* GeSe2 with an amorphous structure, reaction Se-Se + HCl → Se-Cl + H-Se of one molecule with one Se-Se bond, at one 2.34 Å bond picked for a low transition state and for a low product, with the attacked Se bonded to 1 Se and 1 Ge, and the leaving Se to 1 Se and 1 Ge at an angle of 101° to the bond: PBE0-D3(BJ) on r²SCAN+rVV10 geometries (remark: a learned potential made the glass) calculated E_g(Γ) before the molecule arrives 2.58 eV, calculated band gap E_g of the simulation cell (Γ point, pre-reactive complex) 2.58 eV